Simulation summary

We ran HSE on NbRb2Br5Cl (I4mm) and found that its calculated band gap is 1.53 eV.
We ran HSE on CsRhUSe3 (Cmcm) and found that its calculated band gap is 0.00 eV.
We ran r²SCAN on ZrCuAs2 (P4/nmm) and found that its calculated band gap is 0.00 eV.
When ZrNbAlC (P63mc) is calculated with r²SCAN, the calculated band gap is 0.00 eV.
When Zr2MgRb2Se6 (C2/m) is calculated with HSE, the calculated band gap is 1.89 eV.
When BiMg2Na2As (P4mm) is calculated with HSE, the calculated band gap is 0.88 eV.
We ran HSE on Ag3RbGeS4 (P2_1/m) and found that its calculated band gap is 2.27 eV.
We ran HSE on GdHICl (P63mc) and found that its calculated band gap is 4.30 eV.
We ran HSE on CuNaK4O2S (P4/mmm) and found that its calculated band gap is 2.67 eV.
We ran HSE on BiAlBa2Sb (Pmmn) and found that its calculated band gap is 0.00 eV.
When RbTaCl6 (R-3m) is calculated with HSE, the calculated band gap is 3.57 eV.
When Mn2GeTe4 olivine is calculated with r²SCAN+rVV10, the calculated band gap is 0.00 eV.
We ran HSE on VAmO4 (Fddd) and found that its calculated band gap is 3.08 eV.
When BaGa2O4 (barium gallate) (Cc) is calculated with HSE, the calculated band gap is 4.68 eV.
When ScHf3S6 (C2/m) is calculated with r²SCAN, the calculated band gap is 0.00 eV.
We ran HSE on Pb10O13B3I3 (Cc) and found that its calculated band gap is 3.30 eV.
When clinopyroxene MgCaGe2O6 is calculated with HSE, the calculated band gap is 4.56 eV.
We ran r²SCAN+rVV10 on C13H12N2O4 (P21) and found that its calculated band gap is 3.01 eV.
When MnTl2CsBr5 (I4/mcm) is calculated with r²SCAN+U+rVV10, the calculated band gap is 3.46 eV.
We ran r²SCAN on BiGa2Y (P4/mmm) and found that its calculated band gap is 0.00 eV.
We ran GW (G0W0@r²SCAN) on arsenopyrite-type FeAsSe and found that its calculated band gap is 0.71 eV. Experiment gives it a band gap of 0.6 eV (arsenopyrite type, ceramic, thermal gap, from resistivity at 600-900 K, resistivity vs temperature).
When C13H17ClN4O3 (P-1) is calculated with r²SCAN+rVV10, the calculated band gap is 2.50 eV.
We ran HSE on Sr3BaCl8 (Pm-3m) and found that its calculated band gap is 6.59 eV.
We ran r²SCAN on Sc3Sb2O2 (C2/m) and found that its calculated band gap is 0.00 eV.
We ran r²SCAN on Pd3Mg2 (C2/m) and found that its calculated band gap is 0.00 eV.
When Sc3Y (Cmcm) is calculated with r²SCAN, the calculated band gap is 0.00 eV.
We ran HSE on CdB2O2(OH)4 (C2/c) and found that its calculated band gap is 6.02 eV.
When ScFeAg2O4 (P-3m1) is calculated with HSE, the calculated band gap is 2.78 eV.
When CrCsTe2 (R3m) is calculated with HSE, the calculated band gap is 1.07 eV.
When POBr3 (phosphorus oxybromide) (Pnma) is calculated with HSE, the calculated band gap is 4.39 eV.
We ran r²SCAN on Zn5Cu4Sr2 (C2/m) and found that its calculated band gap is 0.00 eV.
When Y2As (Cmcm) is calculated with r²SCAN+rVV10, the calculated band gap is 0.00 eV.